Calculated properties

Formula	Case	Theory	Remark	Base-10 logarithm of the reaction probability per incident gas molecule at 300 °C, if not blocked by the layer
HCOOH(ads) → HCO(ads) + OH(ads) on EtCp-precovered Ru(10-15) (1.8 (EtCp) per nm²)	1.69 nm² of surface per periodic cell	harmonic transition-state theory on optB88-vdW//rev-vdW-DF2	the same calculation in rev-vdW-DF2 missed its lab check on clean surfaces' barriers; any barrier to entering the layer is left out	0.0